First-principles data

* NbVSi in Pnma, (001) surface, 11.8 Å film: N12 computed bandgap energy 0.00 eV
* MgSb2F8 in C2/m, two-dimensional structure, 1 ML: rVV10 E_form -2.67 eV per atom
* GaAl2PSb2 in Imm2, (100) surface, 10.5 Å film: MS1 ionization potential (IP) 5.23 eV
* BaCuSn (010) in C2/m, film 8.7 angstroms in thickness: PBEsol specific surface energy 0.87 J/m^2
* Pt3In2 in P63/mmc, Na_In center (site 2 of 3), substitution level 1/16: r2SCAN+SOC density of states within about 0.4 eV of the Fermi energy 0.338 states/eV per atom
* TiSnPt2S8 in P3m1, Vac_Pt^{0} center (site 1 of 2), relative to the pure elements, supercell of 36 atoms: r2SCAN+rVV10 energy of formation 5.05 eV
* Mg4PtCu (100) in I422, film 12.8 angstroms in thickness: PBEsol (remark: doubtful) density of states within about 0.2 eV of the Fermi energy 0.349 states/eV per atom
* stannite Ag2CdGeSe4 in I-42m, Hg substituting for Ag, 1 in 8: SevenNet-l3i5 (machine-learned potential) ΔE_sub -0.10 eV